{"formula": "Rh₅VMg₂B₂", "sg": "No. 127", "case": "Ta substitutional on vanadium (Ta_{V}), 1 of 4 replaced", "xc": "DFT-PBEsol", "DOS near EF (about ±0.4 eV) [states/eV per atom]": 0.387, "spin polarization near the Fermi level [%]": 16.54, "total magnetization of the cell [μ_B]": 1.513, "highest spin moment of any atom [μ_B]": 0.540}